Meep, on r2SCAN predicts that Bi3Sc4Te (No. 65) has an extinction ratio of the wire-grid polarizer at 193 nm of 18.5 dB and an optical transmittance of the wire grid at a wavelength of 193 nm of 28 %.
Meep, on r2SCAN gives Nd5Co2O12 (C2/m) an extinction ratio of the wire-grid polarizer at 193 nm of 24.7 dB and an optical transmittance of the wire grid at a wavelength of 193 nm of 34 %.
Meep, on r2SCAN with the gap of HSE06 gives gallium antimonate (No. 65) an extinction ratio of the wire-grid polarizer at 193 nm of 8.9 dB and an optical transmittance of the wire grid at a wavelength of 193 nm of 59 %.
Meep, on r2SCAN+U with the gap of HSE06 gives kieserite-type NiSeO4·H2O an extinction ratio of the wire-grid polarizer at 193 nm of 10.2 dB and an optical transmittance of the wire grid at a wavelength of 193 nm of 54 %.
Meep, on r2SCAN+U with the gap of HSE06 gives NiKSbO4 (No. 8) an extinction ratio of the wire-grid polarizer at 193 nm of 11.6 dB and an optical transmittance of the wire grid at a wavelength of 193 nm of 51 %.
Meep, on r2SCAN gives Sn2PtBa (No. 63) an extinction ratio of the wire-grid polarizer at 193 nm of 16.8 dB and an optical transmittance of the wire grid at a wavelength of 193 nm of 28 %.
Meep, on r2SCAN gives Ag3Sn (I4/mmm) an extinction ratio of the wire-grid polarizer at 193 nm of 9.3 dB and an optical transmittance of the wire grid at a wavelength of 193 nm of 22 %.
Meep, on r2SCAN+rVV10 predicts that Sb2SeCl (No. 166) has an extinction ratio of the wire-grid polarizer at 193 nm of 7.6 dB and an optical transmittance of the wire grid at a wavelength of 193 nm of 25 %.
Meep, on r2SCAN with the gap of HSE06 gives cubic diamond (carbon) an extinction ratio of the wire-grid polarizer at 193 nm of -0.1 dB and an optical transmittance of the wire grid at a wavelength of 193 nm of 95 %.
Meep, on r2SCAN with the gap of HSE06 gives CdAl4As4S (Cm) an extinction ratio of the wire-grid polarizer at 193 nm of 22.6 dB and an optical transmittance of the wire grid at a wavelength of 193 nm of 34 %.
Meep, on r2SCAN+rVV10 gives In4RhNiLu3 (No. 174) an extinction ratio of the wire-grid polarizer at 193 nm of 14.5 dB and an optical transmittance of the wire grid at a wavelength of 193 nm of 28 %.
Meep, on r2SCAN with the gap of HSE06 predicts that PrCO (No. 12) has an extinction ratio of the wire-grid polarizer at 193 nm of 44.5 dB and an optical transmittance of the wire grid at a wavelength of 193 nm of 14 %.
Meep, on r2SCAN predicts that AuCuHf (No. 129) has an extinction ratio of the wire-grid polarizer at 193 nm of 19.5 dB and an optical transmittance of the wire grid at a wavelength of 193 nm of 31 %.
Meep, on r2SCAN predicts that Y5Ge2O12 (No. 12) has an extinction ratio of the wire-grid polarizer at 193 nm of 8.6 dB and an optical transmittance of the wire grid at a wavelength of 193 nm of 55 %.
Meep, on r2SCAN predicts that Au3Ge (No. 139) has an extinction ratio of the wire-grid polarizer at 193 nm of 14.8 dB and an optical transmittance of the wire grid at a wavelength of 193 nm of 26 %.
Meep, on r2SCAN gives Bi3Te4 (No. 166) an extinction ratio of the wire-grid polarizer at 193 nm of 12.5 dB and an optical transmittance of the wire grid at a wavelength of 193 nm of 29 %.